Simulation summary

amorphous InGaZnO₄, Zn atom (neighbours O at 2.04, 2.07, 2.08 and 2.11 Å; H at 1.71 Å; nearest metal Zn at 2.66 Å; 1.71 Å from the defect) at interstitial H (charge -1; as H on metal; nearest metals Zn at 1.7 Å, In at 1.9 Å, Zn at 2.4 Å, In at 3.1 Å and Ga at 3.5 Å) by r2SCAN ΔSCF (remark: not checked against measurements; a learned potential made the glass; usually not the lowest form at this charge; without the cell's charged background, about 0.2 eV higher per unit of positive charge) -> Zn 2p chemical shift in binding energy, referenced to the average of all Zn sites in the defect-free film -0.10 eV